DFT-PBEsol run on Li₃RhH₆ (space group C2/m) finished: hole effective mass (harmonic mean over directions) = 0.486 m_e
DFT-r2SCAN run on Cd₃Hg₂S₅ (space group Imm2), +0.75% biaxial strain in the (001) plane finished: hole effective mass (harmonic mean over directions) = 0.240 m_e, E_strained − E_unstrained = 0.318 meV/atom, average in-plane stress (σxx + σyy)/2 (tensile > 0) = 0.317 GPa
r2SCAN+rVV10 run on Mo₃Se₂S₂Te₂ (space group Cm), at 3 GPa finished: hole effective mass (harmonic mean over directions) = 0.854 m_e
DFT-r2SCAN run on hexagonal cadmium selenide finished: hole effective mass (harmonic mean over directions) = 0.283 m_e; vs observed: hole mass = 0.6 m_e
DFT-PBEsol run on Mg3Zn3S4Se2 (space group P3m1) finished: hole effective mass (harmonic mean over directions) = 0.434 m_e, modulus of rigidity (Hill average) = 21.21 GPa, Hill-averaged Young's modulus = 57.18 GPa, C11 = 93.91 GPa, C12 = 49.21 GPa
DFT-r2SCAN run on Ca4MgTe5 (space group R-3m), at 1.5 GPa finished: hole effective mass (harmonic mean over directions) = 0.382 m_e
DFT (LDA) run on SiP₂O₆F₂ (space group P3̄), +0.75% biaxial strain in the (0001) plane (remark: doubtful) finished: hole effective mass (harmonic mean over directions) = 2.658 m_e
r2SCAN+D4 run on C₄H₆N₄O₃Te₂ (space group P1̄) finished: hole effective mass (harmonic mean over directions) = 2.619 m_e
DFT-r2SCAN run on Ba2La2O5 (space group P21/c), +0.75% biaxial strain in the (001) plane (remark: doubtful) finished: hole effective mass (harmonic mean over directions) = 4.081 m_e
DFT-PBEsol run on AuSbO₂ (space group C2/m) (remark: doubtful) finished: hole effective mass (harmonic mean over directions) = 1.740 m_e
rSCAN run on magnesium acetylide (space group P4₂/mnm), +1.5% biaxial strain in the (110) plane, other dimensions held (remark: doubtful) finished: hole effective mass (harmonic mean over directions) = 1.509 m_e
DFT (LDA) run on GaAlAs2 (space group P3m1), on the lattice of GaAlP2 finished: hole effective mass (harmonic mean over directions) = 0.228 m_e
DFT-PBEsol run on Ga2BPAs2 (space group Imm2) (remark: doubtful: the gap is so narrow that the bands may be inverted) finished: hole effective mass (harmonic mean over directions) = 0.173 m_e
AM05 run on K2BaPb2Te4 (space group C2/m) finished: hole effective mass (harmonic mean over directions) = 0.473 m_e
DFT-r2SCAN run on delafossite LaCuO2 (space group R-3m), +0.8% biaxial strain in the (10-10) plane (remark: doubtful) finished: hole effective mass (harmonic mean over directions) = 2.068 m_e
DFT-r2SCAN run on LaAg₅S₄ (space group C2/m) finished: hole effective mass (harmonic mean over directions) = 0.702 m_e
GLLB-SC run on cubic hafnium(IV) nitride (space group I4̄3d), -1.2% uniaxial strain along [111] finished: hole effective mass (harmonic mean over directions) = 0.504 m_e
rSCAN run on PdPtSe₂O₆ (space group P1̄), -1% uniaxial strain along [001] finished: hole effective mass (harmonic mean over directions) = 2.377 m_e
DFT (LDA) run on La₂PbI₂ (space group R3̄m) finished: hole effective mass (harmonic mean over directions) = 0.629 m_e
r2SCAN+D4 run on NiAs-type barium monoxide (space group P6₃/mmc), -3% biaxial strain in the (10-10) plane (remark: doubtful) finished: hole effective mass (harmonic mean over directions) = 0.940 m_e
mBJ run on CaZnO₂ (space group Pmmn) (remark: doubtful) finished: hole effective mass (harmonic mean over directions) = 1.006 m_e
DFT-PBEsol run on zinc-blende SiGe (space group F4̄3m) finished: hole effective mass (harmonic mean over directions) = 0.147 m_e
mBJ run on Al₅Ga₃N₈ (space group C222), +0.75% uniaxial strain along [100] (remark: doubtful) finished: hole effective mass (harmonic mean over directions) = 0.648 m_e
DFT-PBEsol run on cubic strontium stannate (remark: doubtful) finished: hole effective mass (harmonic mean over directions) = 0.991 m_e
DFT-r2SCAN run on LiBSe₂ (space group I4̄2d), -1.5% uniaxial strain along [001], other dimensions held finished: hole effective mass (harmonic mean over directions) = 0.387 m_e, 50th-percentile optical transition energy = 6.425 eV, E_strained − E_unstrained = 1.092 meV/atom, σ (uniaxial, tension positive) = -1.176 GPa
DFT-PBEsol run on Na₄K₂I₅Cl (space group C2/m), +3.6% shear strain between [010] and [001] finished: hole effective mass (harmonic mean over directions) = 0.903 m_e, E_strained − E_unstrained = 1.064 meV/atom, shear stress = 0.280 GPa
r2SCAN+rVV10 run on CuMn₂NbO₆ (space group R3) finished: hole effective mass (harmonic mean over directions) = 3.514 m_e, max. atomic spin moment ms = 4.182 Bohr magnetons
HSE06+D3(BJ) run on C9H5N (space group P-1), at 1 GPa (remark: doubtful) finished: hole effective mass (harmonic mean over directions) = 4.047 m_e
r2SCAN+D3(BJ)-ATM run on C₂₈H₁₆N₂ (space group C2/c), +2.4% shear strain between [010] and [001] (remark: doubtful) finished: hole effective mass (harmonic mean over directions) = 5.168 m_e
GLLB-SC run on Cd₃Zn₂STe₄ (space group Cm) finished: hole effective mass (harmonic mean over directions) = 0.228 m_e
GLLB-SC run on Zr₅SnN₈ (space group F4̄3m) finished: hole effective mass (harmonic mean over directions) = 0.748 m_e
DFT-r2SCAN run on CsKSe (space group P4/nmm) finished: hole effective mass (harmonic mean over directions) = 1.740 m_e, 50th-percentile optical transition energy = 5.737 eV